Calculated properties

We ran DFT (LDA) on BaTiO$_{3}$ (perovskite, 8 f.u. cell, 6 Ca in place of Ba, 6 Hf in place of Ti) (one SQS supercell, zero stress, Cc symmetry, a$_{pc}$ ≤ b$_{pc}$ ≤ c$_{pc}$) (remark: not checked against measurements) and found that its a-axis lattice constant is 3.948 angstrom, its lattice parameter b is 3.948 angstrom, its c-axis lattice constant is 3.971 angstrom and its volume per f.u. is 61.90 Å3. When the dissociation of aqueous [Mg(C$_{6}$H$_{6}$O$_{7}$)(H$_{2}$O)$_{3}$] into H⁺ and [Mg(C$_{6}$H$_{5}$O$_{7}$)(H$_{2}$O)$_{3}$]⁻ (ligand, in any protonation state: citrate) is calculated with r²SCAN-D4/SMD//B3LYP-D4 with 12 explicit outer waters (remark: the same calculation in ωB97M-V/SMD missed its lab check; the method's mean absolute error on like measurements is 2.6 log units), the acidity constant pK_a at 25 °C is -0.2. When C on As's site next to a vacancy of As in zinc-blende AlAs (space group F-43m) (charge 0, Cs symmetry, local vibrational mode: the 3rd highest of 11 found about its light atoms, mainly a stretch of Al-C) is calculated with DFT (r2SCAN) (remark: the defect has a further local mode, which wasn't calculated), the harmonic vibrational frequency is 579 cm-1, the vibrational wavenumber in the harmonic approximation using a cell with 64 sites and a single k point is 576 cm-1 and the harmonic LVM frequency (defect carbon as ¹³C instead of ¹²C) is 561 cm-1. We ran G0W0@ωB97X-D3(BJ)//ωB97X-D3(BJ) on gaseous IrCp(CO) (name: carbonyl(cyclopentadienyl)iridium) (remark: not checked against measurements; a ground state's spin is unsure) and found that its electron binding energy of occupied level 19, numbered downward from the highest with degenerate levels taken together is 18.5 eV, its electron binding energy of occupied level 20, numbered downward from the highest with degenerate levels taken together is 18.6 eV, its electron binding energy of occupied level 21, numbered downward from the highest with degenerate levels taken together is 18.6 eV, its electron binding energy of occupied level 22, numbered downward from the highest with degenerate levels taken together is 23.2 eV, its electron binding energy of occupied level 23, numbered downward from the highest with degenerate levels taken together is 27.7 eV and its electron binding energy of occupied level 24, numbered downward from the highest with degenerate levels taken together is 33.8 eV. When the reaction of SiH(OH)$_{2}$-H with F⁻ in water that breaks the Si–H bond (3 additional explicit water molecules, 1 M etchant, associative pathway, not the lowest path found) is calculated with ωB97M-V/C-PCM//B3LYP-D4 (remark: this method missed its lab check), the Gibbs free energy barrier at 25 °C (largest rise from the reactants or any preceding minimum) is 70.9 kJ mol⁻¹. When the reaction SiH2I2* → SiHI2* + H* on Co/Si-terminated CoSi(100) precovered with 3.2 Me-amd per nm² (1.56 nm² cell, Me-amd: N,N'-dimethylacetamidinate) is calculated with optB88-vdW//rev-vdW-DF2 (remark: the same calculation in rev-vdW-DF2 missed its lab check on clean surfaces' barriers; the layer rearranges into a lower form than its reference; the layer has a lower arrangement that the search missed; the barrier may be too low, as DFT didn't follow the whole path), the reverse reaction barrier with respect to separately adsorbed products is 1.60 eV. We ran HSE06 ΔSCF on r²SCAN+rVV10 geometries on a C atom (in COS; bonded to O and S, and to O of the surface) of reacted COS (turned into CHO2S (with OH from the slab, on Hf)) on hydroxylated m-HfO$_{2}$($\bar{1}$11) with terminal and bridging OH coverages of 2.3 and 2.3 nm⁻² (at a coverage of 0.76/nm²) (remark: its lab check passed, but had no case like this; other products may be lower; less sure, as electrons probably drifted into a level that the hole pulls down) and found that its E$_{B}$(C 1s) (adsorbate-free surface E$_{vac}$ = 0, calibrated to one experimental line) is 294.52 eV. When the etch step *InCl + HCl(g) → *InCl-Cl + H (on 1 P), where Cl is shared with In (HCl splitting its H-Cl bond; once the site has reacted with 1 HCl) on bare (110) facet of InP (surface unit cell of 1.47 nm²) is calculated with RPBE//r²SCAN+rVV10 (remark: not checked against measurements; a higher saddle may lie on the way; the product is barely a minimum; the saddle covers only a later part of the step; the saddle covers only part of the step), the E$_{a}$,rev is 0.08 eV. We ran r²SCAN+rVV10 on the initially clean α-Al$_{2}$O$_{3}$(1$\bar{1}$02) surface with 4.1 O atoms per nm² each replaced by 2 Cl (surface unit cell of 1.22 nm²) (remark: a rebuilt layer, which a real surface needn't reach; from a provisional projection) and found that its mean ICOHP per Cl–Al bond, added Cl with 2 Al neighbours is -4.51 eV and its mean chlorine–aluminum bond order (ICOBI) for added chlorine bound to 2 Al is 0.51. We ran DFT (r2SCAN) on Ge-doped AlSb (F-43m, 2.7×10²⁰ cm⁻³, 1.56% of Sb sites substituted) (periodic doping, neutral charge state, lattice vectors held at pristine r2SCAN+rVV10 values, SOC off) (remark: not checked against measurements) and found that its valence band maximum relative to the Fermi level is 0.109 eV and its depth of the Fermi level below the CBM is 1.556 eV. When wz-CdS (P6_3mc) with 2.78% I substitution on the S sublattice, 5.5×10²⁰ cm⁻³ (periodic doping, neutral charge state, lattice vectors held at pristine r2SCAN+rVV10 values, SOC off) is calculated with HSE06 on r²SCAN geometries (remark: this method missed its lab check), the Fermi energy E$_{F}$ above the valence-band maximum (VBM) is 3.126 eV, the absorption-edge blueshift is 1.063 eV, the electron Drude effective mass is 0.355 m0 and the unscreened plasma energy ħω_p is 1.47 eV. When vacant O site near the boundary between HfO$_{2}$ and GaN(0001) (Ga-face (0001) GaN/a-HfO$_{2}$ interface 1, site 0.8 Å into the HfO$_{2}$, bonded to 1 Ga + 2 Hf) is calculated with hybrid DFT (HSE06) (remark: one site in one model; one charge is only metastable; this method missed its lab check), the Fermi level position above the GaN VBM where the stable charge state changes between -1 and -2 is 4.24 eV, the CTL (-1/-2) depth below the GaN CBM is -1.03 eV, the thermodynamic transition level ε(-1/-2) relative to the valence band maximum of amorphous HfO$_{2}$ is 5.24 eV and the (-1/-2) charge transition level below the CBM of amorphous HfO$_{2}$ is 0.31 eV. When vanadium (V, which isn't a vacancy) on Ge's site in rutile GeO2 (space group P42/mnm) (in its lowest form at each charge) is calculated with DFT (r2SCAN) (remark: not checked against measurements), the V$_{rel}$ (q = +1, E$_{F}$ = VBM) is 1.3 Å3, the Ω$_{rel}$ for q = +1 with E$_{F}$ at the conduction-band minimum is 9.5 Å3, the gradient of formation energy against tensile biaxial strain, (001) plane, charge +1, p-type limit (E$_{F}$ at VBM) is -41 meV/% and the dE_f/dε (uniaxial stress ∥ [100], tensile ε > 0, q = +1, E$_{F}$ = E$_{VBM}$) is -11 meV/%. When $\mathrm{Ir_{Ti}}$ in cubic strontium titanium oxide (space group #221) is calculated with DD-RSH-CAM, the d$_{min}$(Ir–O), q = +3 is 1.89 angstrom, the displacement of Ir from the lattice site in charge state +3 is 0.00 angstrom, the d$_{min}$(Ir–O), q = +2 is 1.90 angstrom, the displacement of Ir from the lattice site in charge state +2 is 0.00 angstrom, the d$_{min}$(Ir–O), q = +1 is 1.88 angstrom and the displacement of Ir from the lattice site in charge state +1 is 0.00 angstrom. When Fe on Si's site in 3C-SiC (space group F-43m) (3C polytype, charge -1, spin 5/2, about Td symmetry, nucleus: Si with 4 C at 1.88 to 1.89 Å, 4.35 Å from the atom with the most spin, mean of 6 alike) is calculated with DD-PBE0 on HSE06 geometries (remark: the isotropic part lacks core polarization), the isotropic hyperfine constant a(²⁹Si) is -0.17 MHz and the anisotropic part b of the silicon-29 hyperfine interaction (where A∥ = a + 2b) is -0.18 MHz. When polar orthorhombic (Pca21) HfO$_{2}$ with Ba on 6.25% of the cation sites and W on 6.25% of the cation sites (0 GPa, Hf$_{28}$Ba$_{2}$W$_{2}$O$_{64}$ quasirandom supercell, single configuration) is calculated with r²SCAN+rVV10 (remark: not checked against measurements), the a-axis lattice constant is 5.266 angstrom, the lattice constant b is 5.078 angstrom and the c-axis lattice parameter is 5.100 angstrom. When the first intermediate in the aqueous cleavage of the Hf-O bond of Hf(OSiH3)2(OH)-OSiH3 (a cluster model of a silicate of Hf) by H3PO4 (3 further explicit waters, etchant at 1 mol/L, a path on which the metal first binds the new group; at this point: with the bond whole and a new group other than water on the metal) is calculated with B3LYP-D4/C-PCM, the interatomic distance r(Hf-O) for the bond to the departing group is 2.063 angstrom. We ran ωB97M-V//ωB97X-D3(BJ) on gaseous Co(vtms)(CO) (name: carbonyl(vinyltrimethylsilane)cobalt) (remark: not checked against measurements; a ground state's spin is unsure) and found that its electron affinity E(optimized neutral) − E(optimized anion) is 0.70 eV. When a Si atom (bonded to 4 O at 1.56 to 1.81 Å; 3.0 Å from the defect's centre; 4.8 Å into the amorphous SiO2 from the interface at the C face (000-1) of 4H-SiC) at an O vacancy (charge +2; 2.5 Å into the amorphous SiO2 from the interface at the C face (000-1) of 4H-SiC) in a stack of SiO$_{2}$/4H-SiC (polar faces) is calculated with HSE06 ΔSCF (remark: atoms' shifts narrowly missed their lab check; one small model of the interface; atoms move off their sites; the frozen core made Si's shifts 12% too large in test molecules; not converged with the cell's size), the change in the same atom's Si 2p binding energy on introducing the defect is 2.12 eV. We ran r²SCAN+rVV10 on polar orthorhombic (Pca21) Hf0.75Zr0.25O2 with Ba on 6.25% of the cation sites and compensating vacancies on 3.12% of the O sites (stress-free, one quasi-random Hf23Zr7Ba2O62 cell, uniform polarization reversal with oxygen crossing the cation planes, through Pbcm) (remark: not checked against measurements) and found that its ΔE$_{sw}$ (switching barrier) is 130.4 meV per formula unit, its reaction energy of polarization switching, E$_{final}$ − E$_{initial}$, without dopant rearrangement is -3.4 meV per formula unit and its ½ΔP on switching, c-axis component is 60.4 μC/cm². We ran hybrid DFT (HSE06) on the $\mathrm{C_{O}}$–$\mathrm{Mg_{Ga}}$ center in β-gallia (space group #12) (charge 0, spin 1/2, on the O site with 3 Ga at a mean 1.91 Å and the Ga site with 6 O at a mean 2.00 Å, about C1 symmetry, nucleus: Ga with 5 O at 1.97 to 2.08 Å and 1 C at 2.02 Å, 2.02 Å from the atom with the most spin) (remark: the isotropic part lacks core polarization) and found that its smallest-magnitude principal value of the ⁶⁹Ga hyperfine tensor is -28.7 MHz, its intermediate-magnitude principal value of the ⁶⁹Ga hyperfine tensor is -47.8 MHz and its ⁶⁹Ga A-tensor eigenvalue of largest magnitude is -51.6 MHz. When the $\mathrm{Ca_{Al}}$–$\mathrm{Zr_{Al}}$ center in 2H-aluminium nitride (charge -1, spin 1/2, about Cs symmetry, nucleus: Al with 4 N at 1.89 to 1.90 Å, 5.29 Å from the atom with the most spin) is calculated with PBEsol on HSE06 geometries, the ²⁷Al C$_{Q}$ is 2.01 MHz and the N↑ − N↓ in the atom's Voronoi cell is 0.003 electrons. We ran PBEsol ΔSCF on r²SCAN geometries on $\mathrm{Ag_{Ga}}$ in zinc-blende gallium monoarsenide (charge -2, atom: As with 3 Ga at 2.40 Å and 1 Ag at 2.51 Å, 2.5 Å from the defect) (remark: such values missed their lab check; one k-point can split like atoms by about 0.3 eV) and found that its As 3d core-level shift relative to the perfect crystal is -0.90 eV. When the reaction of BBr(OH)$_{2}$ with H$_{2}$O to form B(OH)$_{3}$ and HBr in the gas phase is calculated with ωB97X-D3(BJ), the length of the reacting B–Br bond in the first reactant is 1.96 angstrom, the Mayer bond order of the reacting B-Br bond in the first reactant is 1.19, the B partial charge in the first reactant (Hirshfeld scheme) is 0.26 e, the bond distance d(H–O) (reactant 2, reacting bond) is 0.96 angstrom and the MBO of the reacting H–O bond in reactant 2 is 1.00.